BEEF-vdW on rev-vdW-DF2 geometries gives an ordered monolayer of C6H6O (R-OH → RO* + H*, R = phenyl, H* on a surface anion) on clean MgO(100) surface (3.25 molecules per nm², 2 per cell) (remark: this kind of calculation missed its lab check; such changes were mostly too negative; protons moved, so the layer isn't quite the equation's product) a coating-induced vacuum level shift without band bending of 0.65 eV. optB88-vdW on rev-vdW-DF2 geometries predicts that an ordered monolayer of the alkyne C10H18 (R-C≡CH → RCC* + ½ H2, R = octyl) on clean Ir(111) (4.49 molecules per nm², 2 per cell) (remark: this kind of calculation missed its lab check; such changes were mostly too negative; noisy by about 0.05 eV) has a work function change upon coating of -1.86 eV. r²SCAN+rVV10 on rev-vdW-DF2 geometries predicts that an ordered monolayer of the thiol C10H5F17S (R-SH → RS* + H*, R = 1H,1H,2H,2H-perfluorodecyl, H* on a surface anion) on bare rutile GeO2(110) (3.74 molecules per nm², 2 per cell) (remark: this kind of calculation missed its lab check; sensitive to the slab's thickness; such changes were mostly too negative) has a coating-induced vacuum level shift without band bending of -0.47 eV. BEEF-vdW on rev-vdW-DF2 geometries predicts that an ordered monolayer of the alkene C8H3F5 (Si-H* + R-CH=CH2 → Si-CH2CH2R*, R = pentafluorophenyl) on (111) face of Si with one Si–H bond per top-layer atom (3.91 molecules per nm², 2 per cell) (remark: this kind of calculation missed its lab check; such changes were mostly too negative) has a coating-induced vacuum level shift without band bending of 1.04 eV. BEEF-vdW on rev-vdW-DF2 geometries predicts that an ordered monolayer of the amine C12H27N (R-NH2 → RNH2*, R = dodecyl) on bare tetragonal SrTiO3(001), TiO2-ended (3.3 molecules per nm², 1 per cell) (remark: this kind of calculation missed its lab check; such changes were mostly too negative) has a coating-induced vacuum level shift without band bending of -2.25 eV. rev-vdW-DF2 gives an ordered monolayer of the silanetriol C6H7F9O3Si (O-H* + R-Si(OH)3 → O-Si(OH)2R* + H2O, R = 1H,1H,2H,2H-perfluorohexyl) on OH-terminated 4H-SiC(0001), one OH per outermost Si atom (3.49 molecules per nm², 2 per cell) (remark: this kind of calculation missed its lab check; on the hexagonally stacked one of this polytype's two terraces; such changes were mostly too negative; the silanes aren't cross-linked; the uncoated slab has two close forms, which differ in work function) a coating-induced vacuum level shift without band bending of 1.38 eV. rev-vdW-DF2 predicts that an ordered monolayer of the sulfonic acid C8H18O3S (R-SO3H → RSO3* + H*, R = octyl, H* on a surface anion) on alpha-phase Al2O3 with a clean exposed (1-102) plane (2.74 molecules per nm², 2 per cell) (remark: this kind of calculation missed its lab check; such changes were mostly too negative) has a coating-induced vacuum level shift without band bending of -0.26 eV. BEEF-vdW on rev-vdW-DF2 geometries gives an ordered monolayer of the alcohol C12H26O (R-OH → RO* + ½ H2, R = dodecyl) on clean Pt(111) (4.28 molecules per nm², 2 per cell) (remark: this kind of calculation missed its lab check; such changes were mostly too negative) a work function change upon coating of -0.86 eV. BEEF-vdW on rev-vdW-DF2 geometries predicts that an ordered monolayer of the phosphonic acid C11H26NO3P (R-PO(OH)2 → RPO3H* + H*, R = 11-aminoundecyl, H* on a surface anion) on bare m-HfO2(001) surface (3.79 molecules per nm², 1 per cell) (remark: this kind of calculation missed its lab check; such changes were mostly too negative; the surface may rebuild to a lower form) has a coating-induced vacuum level shift without band bending of -2.37 eV. optB88-vdW on rev-vdW-DF2 geometries gives an ordered monolayer of the silanetriol C4H12O3Si (O-H* + R-Si(OH)3 → O-Si(OH)2R* + H2O, R = butyl) on hydroxylated rutile SnO2(110), with 4.7 terminal OH and 4.7 bridging OH per nm² (3.11 molecules per nm², 2 per cell) (remark: this kind of calculation missed its lab check; sensitive to the slab's thickness; such changes were mostly too negative; the silanes aren't cross-linked; includes a rearrangement of the surface) a coating-induced vacuum level shift without band bending of -0.05 eV. rev-vdW-DF2 predicts that an ordered monolayer of the sulfonic acid C8H18O3S (R-SO3H → RSO3* + ½ H2, R = octyl) on bare NiAl(110) (4.33 molecules per nm², 1 per cell) (remark: this kind of calculation missed its lab check; such changes were mostly too negative) has a work function change upon coating of -1.43 eV. r²SCAN+rVV10 on rev-vdW-DF2 geometries predicts that an ordered monolayer of the thiol C6H6S (R-SH → RS* + ½ H2, R = phenyl) on clean Al(111) (3.63 molecules per nm², 1 per cell) (remark: this kind of calculation missed its lab check; such changes were mostly too negative; a thicker slab binds a little more weakly) has a work function change upon coating of -0.65 eV. BEEF-vdW on rev-vdW-DF2 geometries gives an ordered monolayer of the alcohol C10H5F17O (R-OH → RO* + ½ H2, R = 1H,1H,2H,2H-perfluorodecyl) on bare Co(0001) (2.72 molecules per nm², 1 per cell) (remark: this kind of calculation missed its lab check; such changes were mostly too negative) a work function change upon coating of -0.62 eV. r²SCAN+rVV10 on rev-vdW-DF2 geometries predicts that an ordered monolayer of the carboxylic acid C5H10O2 (R-COOH → RCOO* + H*, R = butyl, H* on a surface anion) on clean h-La2O3(0001) surface (3.74 molecules per nm², 2 per cell) (remark: this kind of calculation missed its lab check; such changes were mostly too negative; includes a rearrangement of the surface) has a coating-induced vacuum level shift without band bending of -0.90 eV. BEEF-vdW on rev-vdW-DF2 geometries gives an ordered monolayer of the carboxylic acid C19H38O2 (R-COOH → RCOO* + H*, R = octadecyl, H* on a surface anion) on bare rutile TiO2(110) (3.49 molecules per nm², 2 per cell) (remark: this kind of calculation missed its lab check; sensitive to the slab's thickness; such changes were mostly too negative) a coating-induced vacuum level shift without band bending of -1.21 eV. BEEF-vdW on rev-vdW-DF2 geometries predicts that an ordered monolayer of the thiol C18H38S (R-SH → RS* + ½ H2, R = octadecyl) on clean Cu(110) (3.72 molecules per nm², 1 per cell) (remark: this kind of calculation missed its lab check; without the metal adatoms that real thiolates bind; such changes were mostly too negative; a thicker slab binds a little more weakly) has a work function change upon coating of -0.52 eV. rev-vdW-DF2 predicts that an ordered monolayer of the alcohol C18H38O (R-OH → RO* + H*, R = octadecyl, H* on a surface anion) on bare AlN(10-10) (2.59 molecules per nm², 2 per cell) (remark: this kind of calculation missed its lab check; such changes were mostly too negative) has a coating-induced vacuum level shift without band bending of -0.25 eV. r²SCAN+rVV10 on rev-vdW-DF2 geometries gives an ordered monolayer of the carboxylic acid C12H25NO2 (R-COOH → RCOO* + ½ H2, R = 11-aminoundecyl) on clean Mo(110) (3.58 molecules per nm², 1 per cell) (remark: this kind of calculation missed its lab check; such changes were mostly too negative; a carboxylate has bent over, and binds through its carbon too) a work function change upon coating of -1.85 eV. r²SCAN+rVV10 on rev-vdW-DF2 geometries predicts that an ordered monolayer of the sulfonic acid C18H38O3S (R-SO3H → RSO3* + ½ H2, R = octadecyl) on clean RuAl(110) surface (3.99 molecules per nm², 1 per cell) (remark: this kind of calculation missed its lab check; r2SCAN+rVV10's magnetism here may be an artefact; such changes were mostly too negative) has a work function change upon coating of 0.27 eV. optB88-vdW on rev-vdW-DF2 geometries gives an ordered monolayer of the thiol C6H5F9S (R-SH → RS* + ½ H2, R = 1H,1H,2H,2H-perfluorohexyl) on clean TiN(100) surface (3.2 molecules per nm², 2 per cell) (remark: this kind of calculation missed its lab check; such changes were mostly too negative; noisy by about 0.05 eV) a work function change upon coating of 2.03 eV. rev-vdW-DF2 predicts that an ordered monolayer of the carboxylic acid C11H5F17O2 (R-COOH → RCOO* + ½ H2, R = 1H,1H,2H,2H-perfluorodecyl) on clean Rh(111) (3.22 molecules per nm², 2 per cell) (remark: this kind of calculation missed its lab check; such changes were mostly too negative) has a work function change upon coating of 0.45 eV. r²SCAN+rVV10 on rev-vdW-DF2 geometries predicts that an ordered monolayer of the sulfonic acid C18H38O3S (R-SO3H → RSO3* + H*, R = octadecyl, H* on a surface anion) on bare m-ZrO2(001) surface (2.48 molecules per nm², 2 per cell) (remark: this kind of calculation missed its lab check; such changes were mostly too negative; the surface may rebuild to a lower form; includes a rearrangement of the surface) has a coating-induced vacuum level shift without band bending of -1.00 eV. optB88-vdW on rev-vdW-DF2 geometries gives an ordered monolayer of the thiol C12H26S (R-SH → RS* + ½ H2, R = dodecyl) on bare θ-TaN(0001), ending in Ta (5.38 molecules per nm², 2 per cell) (remark: this kind of calculation missed its lab check; such changes were mostly too negative; noisy by about 0.05 eV) a work function change upon coating of -2.52 eV. optB88-vdW on rev-vdW-DF2 geometries gives an ordered monolayer of the thiol C6H5F9S (R-SH → RS* + H*, R = 1H,1H,2H,2H-perfluorohexyl, H* on a surface anion) on bare wurtzite ZnO(10-10) (1.99 molecules per nm², 1 per cell) (remark: this kind of calculation missed its lab check; such changes were mostly too negative) a coating-induced vacuum level shift without band bending of -0.11 eV. rev-vdW-DF2 predicts that an ordered monolayer of the phosphonic acid C11H25O3P (R-PO(OH)2 → RPO3H* + ½ H2, R = undecyl) on clean Ni(111) (3.85 molecules per nm², 1 per cell) (remark: this kind of calculation missed its lab check; such changes were mostly too negative) has a work function change upon coating of -1.06 eV. r²SCAN+rVV10 on rev-vdW-DF2 geometries gives an ordered monolayer of the carboxylic acid C13H26O2 (R-COOH → RCOO* + ½ H2, R = dodecyl) on bare CoSi2(111), ending in a Si-Co-Si trilayer (5.47 molecules per nm², 2 per cell) (remark: this kind of calculation missed its lab check; such changes were mostly too negative; includes a rearrangement of the surface) a work function change upon coating of -2.16 eV. optB88-vdW on rev-vdW-DF2 geometries predicts that an ordered monolayer of the thiol C8H18S (R-SH → RS* + ½ H2, R = octyl) on clean Pd(111) (3.81 molecules per nm², 1 per cell) (remark: this kind of calculation missed its lab check; r2SCAN+rVV10's magnetism here may be an artefact; such changes were mostly too negative; noisy by about 0.05 eV) has a work function change upon coating of -1.59 eV. BEEF-vdW on rev-vdW-DF2 geometries predicts that an ordered monolayer of the phosphonic acid C11H23O3P (R-PO(OH)2 → RPO3H* + H*, R = undec-10-enyl, H* on a surface anion) on clean GaN(10-10) surface (3.04 molecules per nm², 1 per cell) (remark: this kind of calculation missed its lab check; such changes were mostly too negative; protons moved, so the layer isn't quite the equation's product) has a coating-induced vacuum level shift without band bending of 0.86 eV. rev-vdW-DF2 gives an ordered monolayer of the carboxylic acid C19H38O2 (R-COOH → RCOO* + ½ H2, R = octadecyl) on bare Re(0001) (5.08 molecules per nm², 1 per cell) (remark: this kind of calculation missed its lab check; such changes were mostly too negative) a work function change upon coating of -1.89 eV. BEEF-vdW on rev-vdW-DF2 geometries gives an ordered monolayer of the thiol C12H26S (R-SH → RS* + H*, R = dodecyl, H* on a surface anion) on clean RuO2(110) surface (2.55 molecules per nm², 1 per cell) (remark: this kind of calculation missed its lab check; r2SCAN+rVV10's magnetism here may be an artefact; such changes were mostly too negative; without spin, though the layer may be magnetic) a work function change upon coating of -0.77 eV. rev-vdW-DF2 predicts that an ordered monolayer of C6H6O (R-OH → RO* + ½ H2, R = phenyl) on clean Au(111) (3.92 molecules per nm², 2 per cell) (remark: this kind of calculation missed its lab check; such changes were mostly too negative; without the herringbone reconstruction) has a work function change upon coating of -0.64 eV. optB88-vdW on rev-vdW-DF2 geometries predicts that an ordered monolayer of the phosphonic acid C10H6F17O3P (R-PO(OH)2 → RPO3* + H2, R = 1H,1H,2H,2H-perfluorodecyl) on clean Ta(110) (2.61 molecules per nm², 1 per cell) (remark: this kind of calculation missed its lab check; such changes were mostly too negative; noisy by about 0.05 eV) has a work function change upon coating of -1.36 eV.